Compound; Symmetry; System; Theory; Remark; Result
Rh(CH2CHCH2)(CO)2 adsorbed on O-precovered Rh(211) with 7.5 O atoms per nm²; -; surface cell area 1.07 nm²; r2SCAN+rVV10//rev-vdW-DF2; "the same calculation in rev-vdW-DF2 missed its lab check on clean surfaces; the layer rearranges into a higher form than its reference, and a lower one may exist; the slab's lower magnetic state isn't used"; adsorption energy (negative if bound) -3.00 eV
a-SiO2 (4.1 OH/nm²); -; "N atom (in C2H6NZr; bonded to 2 C and Zr) of the adsorbed product of the step O-H* + (O)2Zr(NMe2)2* → (O)3Zr(NMe2)* + HNMe2 (earlier: Zr(NMe2)4 binds at O-H and loses NMe2 as HNMe2, then the grafted group loses NMe2 as HNMe2 to another O-H), 0.69 nm⁻² coverage"; PBEsol ΔSCF on r2SCAN+rVV10 geometries; "not checked against measurements; one small patch, and a learned potential made the glass; the surface is metastable, as it has a lower form; the product may have lower forms"; core-level N 1s binding-energy shift (relative to N bonded to 2 C and Zr in gaseous Zr(NMe2)4) 1.04 eV
gas-phase dissociation Ru(NH2)(hfac)(CO)2 → Ru(NH2)(hfac)(CO) + CO; -; hfac: hexafluoroacetylacetonato; B2GP-PLYP-D3(BJ)//ωB97X-D3(BJ); "not checked against measurements; a ground state's spin is unsure"; bond dissociation energy at 0 K 1.76 eV
dissociation of the tert-butyl group from Nb(tBu)F4 in the gas phase, yielding NbF4 + tBu; -; -; PBE0-D3(BJ)//ωB97X-D3(BJ); not checked against measurements; bond dissociation energy at 0 K 1.89 eV
breaking of the Si–H bond in SiH(OH)2-H by aqueous OH⁻; -; 3 extra explicit H2O, [etchant] = 1 M, associative pathway; r2SCAN-D4/SMD//B3LYP-D4; this method missed its lab check; "Gibbs energy barrier at 25 °C (largest rise from the reactants or any minimum reached first) 46.7 kJ/mol; log10 of the Eyring rate per bond in s⁻¹ (25 °C, 1 mol/L of etchant) 4.6"
hexagonal TaB2; P6/mmm; one extra Au atom, on a B site, having kicked out the B atom; r²SCAN; -; "magnetic moment of Au 0 μB; relaxation volume 28.8 Å³; shortest Au-B distance 2.04 Å; shortest Au-Ta distance 2.62 Å"
β-Ga2O3; -; Mg–F defect pair (Mg_Ga–F_O), charge +1, spin 1/2, on the O site with 3 Ga at a mean 1.91 Å and the Ga site with 6 O at a mean 2.00 Å, about C1 symmetry, nucleus: Ga with 6 O at 1.93 to 2.11 Å, 2.11 Å from the atom with the most spin; HSE; the isotropic part lacks core polarization; "principal ⁶⁹Ga hyperfine value (smallest in size) -37.9 MHz; principal ⁶⁹Ga hyperfine value (middle in size) -38.6 MHz; principal ⁶⁹Ga hyperfine value (largest in size) -39.3 MHz"
diamond cubic Si; -; As–As defect pair (As_Si–As_Si), overall spin moment 1 μB when the defect charge is +1, 0 μB when it is 0; HISS; "it has rearranged away from the named sites; the pair isn't bound at some charges; such values missed their lab check"; "relaxation energy (charge +1, from the geometry of charge 0) 0.79 eV; relaxation energy (charge 0, from the geometry of charge +1) 0.14 eV"
tetragonal LaSi2; I4_1/amd; vacancy–O defect pair (Vac_La–O_i); r²SCAN; probably only metastable against splitting into two defects; "relaxation volume (216-site supercell) 2.1 Å³; distance from the defect atom to the nearest Si atom 1.67 Å; distance from the O defect atom to the center of the vacant site 2.58 Å; Bader charge of the O defect atom -1.53 e"
gas-phase oxygen transfer WCp2 + N2O → WOCp2 + N2; -; -; transition-state theory with Eckart tunneling on PW6B95-D3(BJ)//ωB97X-D3(BJ); "the same calculation in ωB97M-V missed its lab check on rates; spin-contaminated; needs a change of spin, so may be far slower; strong spin-orbit coupling is left out; a far lower saddle may exist"; "log10 of the rate constant in cm³ molecule⁻¹ s⁻¹ (100 °C, singlet path, high-pressure limit) -19.4; log10 of the rate constant in cm³ molecule⁻¹ s⁻¹ (200 °C, singlet path, high-pressure limit) -18.2; log10 of the rate constant in cm³ molecule⁻¹ s⁻¹ (300 °C, singlet path, high-pressure limit) -17.3; log10 of the rate constant in cm³ molecule⁻¹ s⁻¹ (400 °C, singlet path, high-pressure limit) -16.8"
the aqueous cleavage of the Si-O bond of Si(SiH3)3-OH (a cluster model of silicon) by acid hydrolysis with H3O⁺; -; 3 further explicit waters, etchant at 1 mol/L, associative path; ωB97M-V/SMD//B3LYP-D4; "this method missed its lab check; no saddle was found, so a constrained structure stands in for it; probably too high, as the hydronium must stay beside the bond"; Gibbs energy of the second transition state relative to the separated reactants (Si-O breaks, 25 °C) 70.3 kJ/mol
CuAl2; I4/mcm; free-standing 1.12 nm thick (101) film, 18 atomic layers, both faces Al-terminated and cut 0.34 Å above the next Cu layer, with 4.3 F atoms/nm² adsorbed in an ordered layer on the top face; RPBE on rescaled r2SCAN geometries; this method missed its lab check on elements' work functions; work function (mean of the top and bottom faces) 4.87 eV
wurtzite GaN; -; Zn–Mn defect pair (Zn_Ga–Mn_Ga), charge 0, spin 3/2, about Cs symmetry, nucleus: Ga with 4 N at 1.93 to 2.00 Å, 3.18 Å from the atom with the most spin; DD-PBE0 on HSE06 geometries; the isotropic part lacks core polarization; "isotropic ⁶⁹Ga hyperfine coupling a 17.9 MHz; axial ⁶⁹Ga hyperfine coupling b (A∥ = a + 2b) 0.91 MHz"
m-Hf0.5Zr0.5O2 (-111) slab in vacuum (P21/c, 6 cation layers); -; Hf and Zr in alternate planes, bare, doped with 1 N for O and 1 F for O per 44 Å² cell, dopants in the second cation layer; r2SCAN on r2SCAN+rVV10 geometries; the same calculation in r2SCAN+rVV10 missed its lab check; segregation energy from the film's middle (negative if favorable) -0.150 eV per N
pristine (001) facet of m-ZrO2; -; "surface O atom (bonded to H and 2 Zr; donating an H bond to O; 0.1 Å above the adsorbate-free surface's top heavy atom) beside reacted acetylacetone (enol) (split into C5H7O2 (on Zr) and H (on O)), 0.93 nm⁻² coverage"; r2SCAN+rVV10; "the surface is metastable, as it has a lower form; other products may be lower"; "bond length O-H 0.98 Å; shortest bond length O-Zr 2.09 Å; longest bond length O-Zr 2.24 Å; hydrogen-bond length from H to its acceptor (donated to O) 1.79 Å"
2H-MoSe2 (P63/mmc) with V on 4.17% of the Mo sites (6.7×10²⁰ cm⁻³); -; bulk layered crystal, periodic array of neutral dopants, at the undoped r2SCAN+rVV10 lattice, site symmetry -6m2; r2SCAN+rVV10; not checked against measurements; "mean nearest-neighbor distance of V 2.479 Å; displacement of V from the lattice site 0.00 Å; mean nearest-neighbor distance of the replaced atom in the undoped host 2.530 Å"
unsupported 6-cation-layer (001) slab cleaved from ferroelectric o-ZrO2 (Pca21); -; polar axis [001], 1×2 slab with 2 OH⁻ added to the positively poled face and 2 H⁺ to the negatively poled face, 2 Zr replaced by Dy and 1 O removed per 53 Å² cell, Dy in the outermost cation layer of the positively poled face; r2SCAN on r2SCAN+rVV10 geometries; "not checked against measurements; includes a lasting rearrangement of the host"; solution energy (taking up bixbyite Dy2O3 and giving off monoclinic ZrO2) -0.216 eV per Dy
pristine In0.5Ga0.5As (110) facet; -; "surface As atom (bonded to 2 Ga and In, and to O of the adsorbate; 0.5 Å below the adsorbate-free surface's top heavy atom) beside reacted H2O2 (split into OH (on As) and OH (on Ga)), 0.69 nm⁻² coverage"; r2SCAN on r2SCAN+rVV10 geometries; "the alloy is an ordered stand-in; other products may be lower"; "Bader charge of As (ground state) 0.12 e; Bader charge of As (with the core hole, counting its charge) 0.05 e"
rutile GeO2; -; vacancy–Ga defect pair (Vac_O–Ga_Ge), charge 0, spin 1/2, about Cs symmetry, nucleus: Ge with 5 O at 1.86 to 1.93 Å, with the most spin; r2SCAN on HSE06 geometries; this charge is never the stable one; "quadrupole coupling eQVzz/h of ⁷³Ge -17.6 MHz; net spin on the atom (in its Voronoi cell) 0.358 electrons"
a single Ti adatom on monolayer WS2 under 3% of biaxial tension; -; -; HSE06//r2SCAN+rVV10; "the same calculation in r2SCAN+rVV10 missed its lab check on barriers; the program warned about an electronic state; may depend on the cell and k-mesh"; hopping diffusion barrier in the easiest direction 0.404 eV
oxygen vacancy near the a-Hf0.5Zr0.5O2/a-SiO2 interface; -; depth in a-Hf0.5Zr0.5O2 = 1.2 Å, relative to interface 1; HISS; "one site in one model; a nearby site is lower; a lower state of another sort isn't counted; a lower structure may be missing; the same calculation in HSE06 missed its lab check"; transition level above valence band of amorphous Hf0.5Zr0.5O2 (+2/0) 4.49 eV
amorphous indium-zinc oxide (2:1 In:Zn); -; O atom (bonded to 2 In and 2 Zn at 1.89 to 2.21 Å), non-defective cell, melt-quench realization 6; r²SCAN; "such values missed their lab check; a learned potential made the glass"; "quadrupole coupling C_Q of ¹⁷O 2.56 MHz; field-gradient asymmetry η 0.76"
m-HfO2; -; Nb–F defect pair (Nb_Hf–F_O), charge +1, spin 1/2, on the O site with 3 Hf at a mean 2.08 Å, about C1 symmetry, nucleus: O with 1 Nb at 2.08 Å and 3 Hf at 2.17 to 2.28 Å, 2.08 Å from the atom with the most spin; DD-PBE0 on HSE06 geometries; -; "isotropic ¹⁷O hyperfine coupling a 2.19 MHz; axial ¹⁷O hyperfine coupling b (A∥ = a + 2b) -4.12 MHz; quadrupole coupling eQVzz/h of ¹⁷O -1.63 MHz; net spin on the atom (in its Voronoi cell) 0.031 electrons"
monoclinic Al7BN8; Cm; Sc-on-Al substitution (Sc_Al), ordered alloy, Wyckoff position 4b, coordinated by 4 N at an average distance of 1.90 Å; DD-RSH-CAM; this charge state isn't settled; "distance from the Sc atom to its nearest neighbour, N (charge +4) 1.99 Å; displacement of the Sc atom from the lattice site (charge +4) 1.10 Å; distance from the Sc atom to its nearest neighbour, N (charge +3) 1.98 Å; displacement of the Sc atom from the lattice site (charge +3) 0.94 Å"